Simulation summary

monoclinic Al₄ScYN₆ in Cm, monoclinic
functional: DFT-r2SCAN
minimum first-shell coordination distance d_min of Sc: 2.135 Å
longest Sc–X distance (X = first-shell neighbor): 2.235 Å